DFT results

Within DFT-HSE06, RhNi3Cu4 (No. 139) (pressure: 15 GPa) is found to have an electronic density of states near the Fermi level (within about 0.2 eV) of 0.341 states/eV per atom, a spin polarization near the Fermi level of -36.08 % and a highest spin moment of any atom of 0.841 μ_B.
HfZrAg8 (No. 12) (uniaxial strain ∥ [100]: +1.2%) was studied in DFT-HSE06, where its calculated bandgap energy equals 0.00 eV.
Within DFT-r2SCAN, In2ScB2N5 (No. 8) is found to have an electron effective mass of 0.33 m0.
Within evGW0@r2SCAN, alpha-Bi2O3 (P21/c) (+1% uniaxial strain along [100]) is found to have a calculated lowest direct band-gap energy E_dir of 3.595 eV. Experimentally, unstrained Bi2O3 (β, tetragonal, P-421c) has a band gap of 2.58 eV.
MnCo2In (No. 225) was studied in MACE-MPA-0 (machine-learned potential), where its longitudinal sound velocity vl (polycrystalline) equals 5.134 km/s, its shear sound speed (polycrystalline) equals 2.740 km/s and its elastic Debye temperature θD equals 381.3 K.
Within DFT-HSE06, CrAg3S4 (No. 215) is found to have a highest spin moment of any atom of 2.191 μ_B.
Ba2InBiP (P21/m) (at 0.5 GPa) was studied in DFT (LDA), where its calculated bandgap energy equals 0.00 eV.
Within DFT-PBEsol, Sr2Pd3ZnGa4 (No. 115) is found to have a lowest Γ-point phonon frequency excluding acoustic modes (imaginary reported as negative) of 33.49 cm-1.
Within DFT-r2SCAN, BaNa2GeSSe3 (No. 8) is found to have a harmonic mean of the directional hole effective masses of 1.050 m0.
TaW6Mo (No. 123) was studied in DFT-HSE06, where its V/N equals 16.0 A^3/atom.
Within DFT-r2SCAN, Cd5HgS5Te (P3m1) (at 8 GPa) is found to have a (V − V0)/V0 of -10.60 %.
LiH2I (No. 11) (ε_biax = +1.5% in the (001) plane) was studied in PET-MAD-S 1.6+D3(BJ) (machine-learned potential), where its elastic strain energy equals 1.041 meV/atom and its average of the two in-plane principal stresses (tension taken as positive) equals 0.557 GPa.